Simulation summary

crystal, system, theory, remark, ¹⁷O C_Q [MHz]
amorphous InGaZnO4 of low density (5.53 g/cm³), "O atom (bonded to 1 In, 1 Ga and 2 Zn; 2.72 Å from the defect) at an O vacancy (charge +2; the missing O was bonded to 1 Ga and 3 Zn; nearest metals Ga at 2.3 Å, Zn at 2.6 Å, Zn at 3.1 Å, Zn at 3.5 Å and Ga at 3.6 Å)", LAK on r2SCAN geometries, "such values missed their lab check; a learned potential made the glass; the sign means little, as η is near 1", -3.60